First-principles data

formula  symmetry  functional  mass that the first step takes up as Mg [%]
cubic MnN  F-43m  r2SCAN+rVV10  8.8
tetragonal Cd8NaNi4  I4/mmm  DFT-r2SCAN  3.3
tetragonal CaLa5Se8  I-4  DFT-r2SCAN  3.6
hexagonal CuNbTe2  P63mc  DFT-r2SCAN  3.9
monoclinic Cu3O6Sc  C2/m  DFT-r2SCAN  3.7
tetragonal Ge5La8Rh  I-4  DFT-r2SCAN  1.2
Hf3Pd2In3  P-62m  DFT-r2SCAN  0.9
tetragonal Ga2MgZr  P4/mmm  DFT-r2SCAN  2.4
Hf2Te  P63/mmc  DFT-r2SCAN  5.0
monoclinic Ir2La2Si  C2/c  DFT-r2SCAN  3.5
Sc7Si2Te2  Imm2  DFT-r2SCAN  45.3
monoclinic Hf6NSc  C2/c  DFT-r2SCAN  0.9
orthorhombic Sc2Sn  Pnma  DFT-r2SCAN  3.9
monoclinic Ga4La3Mg7  C2/m  DFT-r2SCAN  15.4
hexagonal Pr3Rh2Tl3  P-62m  DFT-r2SCAN  4.5
orthorhombic Al5Cu2Y  Immm  DFT-r2SCAN  6.9